Computed values

thermal-mode ALD Rh on Rh(111) (precursor: Rh(CH2CHCH2)3, co-reactant: (CH3)2NNH2), doses: 10 Pa for 2 s then 100 Pa for 10 s, with 5 s purges
functional: a mean-field microkinetic model on optB88-vdW//rev-vdW-DF2 (worse than guessing on published processes)
remark: this model missed its lab check; the model has no sink for the precursor's carbon, so any that stays limits growth; self-limited growth, with solid C favoured
net Rh growth per cycle (200 °C): 0.84 atoms/nm²
net Rh growth per cycle (300 °C): 1.6 atoms/nm²
net Rh growth per cycle (400 °C): 1.6 atoms/nm²